Calculated properties

BEEF-vdW on rescaled rev-vdW-DF2 geometries run on single Ru-for-Si substitution 3.4 Å under the mixed Si–Ti termination of TiSi(210), axes labelled so that b < c < a (remark: the same calculation in rev-vdW-DF2 missed its lab check on pure metals) finished: formation energy of substitutional Ru on the Si site (referenced to the elemental solids) = 1.45 eV, solute segregation energy (zero at the corresponding site 5.0 Å deep, negative where this site is more stable) = -0.11 eV
BEEF-vdW on rescaled rev-vdW-DF2 geometries run on Mo(100) with one top-layer Mo atom replaced by H, H off-centre in the vacancy, vacancy formation energy included (remark: the same calculation in rev-vdW-DF2 missed its lab check on pure metals; metastable, as the impurity lies lower away from the site) finished: replacement energy of Mo by H, with ½ H2(g) as the H source and solid Mo as the Mo reservoir = 0.06 eV, solute segregation energy (zero at the corresponding site 4.6 Å deep, negative where this site is more stable) = -3.06 eV
r2SCAN+rVV10 on rescaled rev-vdW-DF2 geometries run on Ge in place of one Ti atom 4.5 Å below the Ti(0001) surface (remark: the same calculation in rev-vdW-DF2 missed its lab check on pure metals; magnetic, but relaxed without spin) finished: formation energy of substitutional Ge on the Ti site (referenced to the elemental solids) = -1.72 eV
r2SCAN+rVV10 on rescaled rev-vdW-DF2 geometries run on single Rh-for-Mo substitution 1.5 Å under the terminating Si plane of Mo3Si(110) (remark: the same calculation in rev-vdW-DF2 missed its lab check on pure metals) finished: formation energy of substitutional Rh on the Mo site (referenced to the elemental solids) = 0.42 eV, solute segregation energy (zero at the corresponding site 4.1 Å deep, negative where this site is more stable) = -0.21 eV
rev-vdW-DF2 run on H in place of one Rh atom 0.8 Å below the Si-terminated MnP-type RhSi(011) surface, axes b < a < c, H sits at the side of the vacancy, whose formation is included (remark: this method missed its lab check on pure metals; metastable, as the impurity lies lower away from the site) finished: replacement energy of Rh by H, with ½ H2(g) as the H source and solid Rh as the Rh reservoir = 2.11 eV, solute segregation energy (zero at the corresponding site 3.3 Å deep, negative where this site is more stable) = -0.61 eV
r2SCAN+rVV10 on rescaled rev-vdW-DF2 geometries run on magnesium replacing one molybdenum atom 1.2 Å beneath the silicon-terminated (10-11) face of hexagonal MoSi2, relaxed Mg position: off-site (remark: the same calculation in rev-vdW-DF2 missed its lab check on pure metals) finished: formation energy of substitutional Mg on the Mo site (referenced to the elemental solids) = 1.37 eV, solute segregation energy (zero at the corresponding site 4.6 Å deep, negative where this site is more stable) = -1.45 eV
r2SCAN+rVV10 on rescaled rev-vdW-DF2 geometries run on Nb substituting for one Ni atom 1.7 Å beneath the (100) surface of ferromagnetic Ni (remark: the same calculation in rev-vdW-DF2 missed its lab check on pure metals) finished: substitution energy of Nb for Ni relative to solid Nb and ferromagnetic bulk Ni = -0.54 eV, solute segregation energy (zero at the corresponding site 5.2 Å deep, negative where this site is more stable) = -0.18 eV
RPBE on rescaled rev-vdW-DF2 geometries run on Co/Si-terminated CoSi2(110) with one Si atom in the outermost plane replaced by In (remark: the same calculation in rev-vdW-DF2 missed its lab check on pure metals) finished: substitutional incorporation energy (In source: gaseous InH3 minus 3/2 H2, Si sink: crystalline Si) = -1.42 eV, solute segregation energy (zero at the corresponding site 3.8 Å deep, negative where this site is more stable) = -1.67 eV
BEEF-vdW on rescaled rev-vdW-DF2 geometries run on As in place of one Ta atom 0.6 Å below the N-terminated ε-TaN(10-11) surface, As relaxes off the site (remark: the same calculation in rev-vdW-DF2 missed its lab check on pure metals; metastable, as the impurity lies lower away from the site) finished: substitutional incorporation energy (As source: gaseous AsH3 minus 3/2 H2, Ta sink: crystalline Ta) = 0.62 eV
RPBE on rescaled rev-vdW-DF2 geometries run on Ni/Si-terminated NiSi(010) with one Si atom in the outermost plane replaced by In, indexed with b < a < c (remark: the same calculation in rev-vdW-DF2 missed its lab check on pure metals) finished: substitutional incorporation energy (In source: gaseous InH3 minus 3/2 H2, Si sink: crystalline Si) = -1.96 eV, solute segregation energy (zero at the corresponding site 5.0 Å deep, negative where this site is more stable) = -1.72 eV
RPBE on rescaled rev-vdW-DF2 geometries run on Ru(10-10) with one Ru atom 4.6 Å below the surface replaced by Rh (remark: the same calculation in rev-vdW-DF2 missed its lab check on pure metals) finished: formation energy of substitutional Rh on the Ru site (referenced to the elemental solids) = -0.05 eV
BEEF-vdW on rescaled rev-vdW-DF2 geometries run on one Ga_Ti substitutional defect at 4.2 Å depth under the TiN(100) surface (remark: the same calculation in rev-vdW-DF2 missed its lab check on pure metals) finished: substitutional incorporation energy (Ga source: gaseous GaH3 minus 3/2 H2, Ti sink: crystalline Ti) = 2.95 eV
RPBE on rescaled rev-vdW-DF2 geometries run on IrAl(110) slab with one Sc atom substituted at the Ir site 0.3 Å below its Al/Ir-terminated surface (remark: the same calculation in rev-vdW-DF2 missed its lab check on pure metals) finished: formation energy of substitutional Sc on the Ir site (referenced to the elemental solids) = -0.24 eV, solute segregation energy (zero at the corresponding site 4.4 Å deep, negative where this site is more stable) = -1.60 eV
RPBE on rescaled rev-vdW-DF2 geometries run on W in place of one Si atom in the top plane of the Si/Ti-terminated Ti5Si3(0001) surface (remark: the same calculation in rev-vdW-DF2 missed its lab check on pure metals) finished: formation energy of substitutional W on the Si site (referenced to the elemental solids) = 3.06 eV
BEEF-vdW on rescaled rev-vdW-DF2 geometries run on RuAl(110) slab with one Ir atom substituted at the Ru site 4.2 Å below its Al/Ru-terminated surface (remark: the same calculation in rev-vdW-DF2 missed its lab check on pure metals) finished: formation energy of substitutional Ir on the Ru site (referenced to the elemental solids) = -0.81 eV
BEEF-vdW on rescaled rev-vdW-DF2 geometries run on single H-for-Co substitution 4.3 Å under the mixed Co–Si termination of CoSi(100), H off-centre in the vacancy, vacancy formation energy included (remark: the same calculation in rev-vdW-DF2 missed its lab check on pure metals; the clean slab may be magnetic) finished: substitutional formation energy of H on the Co site relative to ½ H2(g) and ferromagnetic bulk Co = 2.14 eV
PBEsol on r2SCAN geometries run on Si-for-Ru substitution in amorphous Ru50Ti50, arithmetic mean over sites (remark: not checked against measurements; a learned potential made the glass) finished: substitution energy with bulk Si and bulk Ru as reference states = -1.17 eV
RPBE on rescaled rev-vdW-DF2 geometries run on single Ir-for-Zr substitution 1.1 Å under the terminating Si plane of ZrSi2(021), cell axes ordered c < a < b (remark: the same calculation in rev-vdW-DF2 missed its lab check on pure metals) finished: formation energy of substitutional Ir on the Zr site (referenced to the elemental solids) = 1.04 eV, solute segregation energy (zero at the corresponding site 4.6 Å deep, negative where this site is more stable) = -1.59 eV
rev-vdW-DF2 run on substitutional Pt at the Ti site 2.8 Å below the Si/Ti-terminated C54-TiSi2(131) surface, cell edges a₀ < b₀ < c₀ (remark: this method missed its lab check on pure metals) finished: formation energy of substitutional Pt on the Ti site (referenced to the elemental solids) = 1.11 eV, solute segregation energy (zero at the corresponding site 4.6 Å deep, negative where this site is more stable) = 0.21 eV
PBEsol on r2SCAN geometries run on Zn on Mo's site in amorphous MoN, mean over sites (remark: not checked against measurements; a learned potential made the glass) finished: substitution energy with bulk Zn and bulk Mo as reference states = 1.64 eV
r2SCAN run on Zn on Cu's site in amorphous Cu50Ta50, mean over sites (remark: not checked against measurements; a learned potential made the glass; only 2 sites gave a value) finished: substitution energy with bulk Zn and bulk Cu as reference states = -0.10 eV
RPBE on rescaled rev-vdW-DF2 geometries run on Pt(111) with one Pt atom 4.6 Å below the surface replaced by Sc (remark: the same calculation in rev-vdW-DF2 missed its lab check on pure metals) finished: formation energy of substitutional Sc on the Pt site (referenced to the elemental solids) = -4.10 eV
PBEsol on r2SCAN geometries run on B-for-Ni substitution in amorphous Ni60Nb40, arithmetic mean over sites (remark: not checked against measurements; a learned potential made the glass; only 2 sites gave a value) finished: substitution energy with bulk B and bulk Ni as reference states = -0.18 eV
r2SCAN run on P-for-Zr substitution in amorphous Cu50Zr50, arithmetic mean over sites (remark: not checked against measurements; a learned potential made the glass; only 1 site gave a value) finished: substitution energy with bulk P and bulk Zr as reference states = -0.65 eV
rev-vdW-DF2 run on single Nb-for-Al substitution 4.1 Å under the mixed Al–Co termination of CoAl(110) (remark: this method missed its lab check on pure metals) finished: formation energy of substitutional Nb on the Al site (referenced to the elemental solids) = 0.89 eV
r2SCAN run on P-for-W substitution in amorphous W4N, arithmetic mean over sites (remark: not checked against measurements; a learned potential made the glass) finished: substitution energy with bulk P and bulk W as reference states = -0.45 eV
rev-vdW-DF2 run on W(110) with one top-layer W atom replaced by Pd (remark: this method missed its lab check on pure metals) finished: formation energy of substitutional Pd on the W site (referenced to the elemental solids) = -0.32 eV, solute segregation energy (zero at the corresponding site 4.4 Å deep, negative where this site is more stable) = -1.52 eV
RPBE on rescaled rev-vdW-DF2 geometries run on Nb(110) with one Nb atom 4.6 Å below the surface replaced by Sc (remark: the same calculation in rev-vdW-DF2 missed its lab check on pure metals) finished: formation energy of substitutional Sc on the Nb site (referenced to the elemental solids) = 0.66 eV
PBEsol on r2SCAN geometries run on Ta-for-Ni substitution in amorphous Ni50Zr50, arithmetic mean over sites (remark: not checked against measurements; a learned potential made the glass; only 2 sites gave a value) finished: substitution energy with bulk Ta and bulk Ni as reference states = 1.79 eV
r2SCAN+rVV10 on rescaled rev-vdW-DF2 geometries run on single Nb impurity on a lattice site in the uppermost plane of the stepped (211) surface of Ir (remark: the same calculation in rev-vdW-DF2 missed its lab check on pure metals) finished: formation energy of substitutional Nb on the Ir site (referenced to the elemental solids) = -1.93 eV, solute segregation energy (zero at the corresponding site 4.6 Å deep, negative where this site is more stable) = 0.05 eV
r2SCAN run on Re-for-Ti substitution in amorphous TiSi, arithmetic mean over sites (remark: not checked against measurements; a learned potential made the glass) finished: substitution energy with bulk Re and bulk Ti as reference states = 0.93 eV
RPBE on rescaled rev-vdW-DF2 geometries run on Ir in place of one Co atom 1.9 Å below the ferromagnetic Co(0001) surface (remark: the same calculation in rev-vdW-DF2 missed its lab check on pure metals) finished: substitution energy of Ir for Co relative to solid Ir and ferromagnetic bulk Co = 0.19 eV, solute segregation energy (zero at the corresponding site 4.0 Å deep, negative where this site is more stable) = 0.12 eV